Computed values

According to rev-vdW-DF2 with HSE06 band edges, Ga-site Mo in gallium arsenide (with the pure elements as reservoirs) (remark: not checked against measurements) has a defect formation energy with E_F halfway between the VBM and CBM of 2.88 eV and a preferred defect charge q with the electron chemical potential at mid-gap of 1 e.

At the rev-vdW-DF2 with HSE06 band edges level, interstitial Na in rhombohedral indium gallium zinc oxide [R3m] (with the pure elements as reservoirs) (remark: a lower state may be missing; not checked against measurements) shows a defect formation energy with E_F halfway between the VBM and CBM of -0.68 eV and a preferred defect charge q with the electron chemical potential at mid-gap of 1 e.

According to HSE, C on a lattice site in silicon (with the pure elements as reservoirs) (remark: not checked against measurements) has a defect formation energy with E_F halfway between the VBM and CBM of 1.71 eV, a preferred defect charge q with the electron chemical potential at mid-gap of 0.00 e and a defect formation energy of the 0 charge state for E_F at the valence band edge of 1.71 eV.

At the rev-vdW-DF2 with HSE06 band edges level, N-site Se in α-silicon nitride [P31c] (on the 6c site with 3 Si neighbours at a mean 1.73 Å, with the pure elements as reservoirs) (remark: not converged with the cell's size; not checked against measurements) shows a defect formation energy with E_F halfway between the VBM and CBM of 5.71 eV and a preferred defect charge q with the electron chemical potential at mid-gap of 1 e.

At the rev-vdW-DF2 with HSE06 band edges level, F on O's site in α-SnO [P4/nmm] (with the pure elements as reservoirs) (remark: an unsure finite-size correction; not checked against measurements) shows a defect formation energy with E_F halfway between the VBM and CBM of -0.21 eV and a preferred defect charge q with the electron chemical potential at mid-gap of 1 e.

At the rev-vdW-DF2 with HSE06 band edges level, Hf-site Zn in tetragonal hafnium silicate [I4_1/amd] (with the pure elements as reservoirs) (remark: not checked against measurements) shows a defect formation energy with E_F halfway between the VBM and CBM of 7.31 eV and a preferred defect charge q with the electron chemical potential at mid-gap of -2 e.

At the r2SCAN with HSE06 band edges level, Si-site Al in orthorhombic silicon carbodiimide nitride [Aea2] (with the pure elements as reservoirs) (remark: not checked against measurements) shows a defect formation energy with E_F halfway between the VBM and CBM of -0.36 eV and a preferred defect charge q with the electron chemical potential at mid-gap of -1 e.

At the HSE level, Ge-site Nb in tetragonal GeSi3 [P-4m2] (an ordered alloy, with the pure elements as reservoirs) (remark: a hybrid suits this metal reservoir poorly; not checked against measurements) shows a defect formation energy with E_F halfway between the VBM and CBM of 3.12 eV, a preferred defect charge q with the electron chemical potential at mid-gap of 0.00 e, a defect formation energy of the +1 charge state for E_F at the valence band edge of 2.86 eV, a defect formation energy of the 0 charge state for E_F at the valence band edge of 3.12 eV and a defect formation energy of the -1 charge state for E_F at the valence band edge of 3.64 eV.

At the rev-vdW-DF2 with HSE06 band edges level, Si-site Ga in alpha-quartz silica (with the pure elements as reservoirs) (remark: not converged with the cell's size; not checked against measurements) shows a defect formation energy with E_F halfway between the VBM and CBM of 3.70 eV and a preferred defect charge q with the electron chemical potential at mid-gap of -1 e.

According to HSE, Ti on Nb's site in ferroelectric LiNbO3 [R3c] (with the pure elements as reservoirs) (remark: a hybrid suits this metal reservoir poorly; not checked against measurements) has a defect formation energy with E_F halfway between the VBM and CBM of 0.26 eV, a preferred defect charge q with the electron chemical potential at mid-gap of -1 e and a defect formation energy of the -1 charge state for E_F at the valence band edge of 2.88 eV.

At the r2SCAN with HSE06 band edges level, Zr-site Ga in orthorhombic HZO [Cmmm] (with the pure elements as reservoirs) (remark: not checked against measurements) shows a defect formation energy with E_F halfway between the VBM and CBM of 5.75 eV and a preferred defect charge q with the electron chemical potential at mid-gap of -1 e.

At the HSE level, interstitial Ag in monoclinic InAl7N8 [Cm] (an ordered alloy, with the pure elements as reservoirs) (remark: a lower state may be missing; not checked against measurements) shows a defect formation energy with E_F halfway between the VBM and CBM of 5.92 eV, a preferred defect charge q with the electron chemical potential at mid-gap of 1 e, a defect formation energy of the +2 charge state for E_F at the valence band edge of 3.37 eV, a defect formation energy of the +1 charge state for E_F at the valence band edge of 3.65 eV and a defect formation energy of the -1 charge state for E_F at the valence band edge of 12.60 eV.

According to rev-vdW-DF2 with HSE06 band edges, O-site C in tetragonal zirconia (with the pure elements as reservoirs) (remark: an unsure finite-size correction; not checked against measurements) has a defect formation energy with E_F halfway between the VBM and CBM of 5.64 eV and a preferred defect charge q with the electron chemical potential at mid-gap of 6 e.

According to HSE, interstitial B in anosovite-type tantalum(V) nitride (with the pure elements as reservoirs) (remark: a lower state may be missing; not checked against measurements) has a defect formation energy with E_F halfway between the VBM and CBM of -1.96 eV, a preferred defect charge q with the electron chemical potential at mid-gap of 3 e and a defect formation energy of the +3 charge state for E_F at the valence band edge of -5.37 eV.

According to rev-vdW-DF2 with HSE06 band edges, Mo-site Bi in 2H-molybdenum disulfide [P6_3/mmc] (with the pure elements as reservoirs) (remark: not checked against measurements) has a defect formation energy with E_F halfway between the VBM and CBM of 6.21 eV and a preferred defect charge q with the electron chemical potential at mid-gap of -1 e.

At the r2SCAN with HSE06 band edges level, interstitial B in rutile titanium dioxide (with the pure elements as reservoirs) (remark: a lower state may be missing; not checked against measurements) shows a defect formation energy with E_F halfway between the VBM and CBM of -4.62 eV and a preferred defect charge q with the electron chemical potential at mid-gap of 3 e.

At the rev-vdW-DF2 with HSE06 band edges level, Sb-site Si in rhombohedral antimony telluride [R-3m] (with the pure elements as reservoirs) (remark: an unsure finite-size correction; not checked against measurements) shows a defect formation energy with E_F halfway between the VBM and CBM of 0.46 eV and a preferred defect charge q with the electron chemical potential at mid-gap of -1 e.

At the r2SCAN with HSE06 band edges level, Al-site Y in zinc-blende aluminum phosphide [F-43m] (with the pure elements as reservoirs) (remark: not checked against measurements) shows a defect formation energy with E_F halfway between the VBM and CBM of 0.05 eV and a preferred defect charge q with the electron chemical potential at mid-gap of 0.00 e.

According to r2SCAN with HSE06 band edges, Cd-site P in cubic cadmium sulfide [F-43m] (with the pure elements as reservoirs) (remark: not checked against measurements) has a defect formation energy with E_F halfway between the VBM and CBM of 2.88 eV and a preferred defect charge q with the electron chemical potential at mid-gap of 1 e.

According to rev-vdW-DF2 with HSE06 band edges, interstitial F in Pb2ZrTiO6 [R3m] (with the pure elements as reservoirs) (remark: a lower state may be missing; not checked against measurements) has a defect formation energy with E_F halfway between the VBM and CBM of -1.60 eV and a preferred defect charge q with the electron chemical potential at mid-gap of -1 e.

At the rev-vdW-DF2 with HSE06 band edges level, Al-site Si in cubic In3AlAs4 [P-43m] (an ordered alloy, with the pure elements as reservoirs) (remark: not checked against measurements) shows a defect formation energy with E_F halfway between the VBM and CBM of 0.98 eV and a preferred defect charge q with the electron chemical potential at mid-gap of 1 e.

At the HSE level, interstitial C in h-boron nitride (with the pure elements as reservoirs) (remark: a lower state may be missing; not checked against measurements) shows a defect formation energy with E_F halfway between the VBM and CBM of 6.84 eV, a preferred defect charge q with the electron chemical potential at mid-gap of -1 e, a defect formation energy of the +2 charge state for E_F at the valence band edge of 4.09 eV, a defect formation energy of the +1 charge state for E_F at the valence band edge of 5.63 eV, a defect formation energy of the 0 charge state for E_F at the valence band edge of 7.37 eV and a defect formation energy of the -1 charge state for E_F at the valence band edge of 9.60 eV.

According to r2SCAN+rVV10 with HSE06 band edges, Zn-site Ta in zinc telluride (in the growth that favours it most, with chemical potentials relative to the elements of -0.09 eV for Ta and -0.43 eV for Zn) (remark: not checked against measurements) has a defect formation energy with E_F halfway between the VBM and CBM of 2.63 eV.

According to rev-vdW-DF2 with HSE06 band edges, interstitial B in 4H-silicon carbide (with the pure elements as reservoirs) (remark: a lower state may be missing; not checked against measurements) has a defect formation energy with E_F halfway between the VBM and CBM of 5.21 eV and a preferred defect charge q with the electron chemical potential at mid-gap of 1 e.